Simulation summary

ωB97M-V/SMD//B3LYP-D4 with 12 explicit outer waters run on acid dissociation [Ta(C6H5O7)(OH)3]⁻ ⇌ [TaO(C6H5O7)(OH)2]²⁻ + H⁺ in aqueous solution, ligand, in any protonation state: citrate (remark: this method missed its lab check; the method's mean absolute error on like measurements is 1.6 log units) finished: −log Ka at 25 °C = 6.2, ΔG° of reaction at 25 °C = 35.1 kJ mol⁻¹
ωB97M-V/SMD//B3LYP-D4 with no outer waters and a literature proton hydration energy run on deprotonation of aqueous [La(NH2OH)(H2O)7]³⁺ to give [La(NH2OH)(OH)(H2O)6]²⁺ and H⁺, ligand, in any protonation state: hydroxylamine (remark: this method missed its lab check; the method's mean absolute error on like measurements is 4.1 log units) finished: −log Ka at 25 °C = 7.1, ΔG° of reaction at 25 °C = 40.5 kJ mol⁻¹